ordered Mg0.5Zn0.5Sn2O3 (#8), atomically thin sheet, 1L nanosheet / r2SCAN (remark: doubtful) / ionization potential 5.31 eV
ordered AgTe0.5S0.5 (#36), (110) surface, slab thickness = 12.2 Å / HSE06 / ionization potential 4.58 eV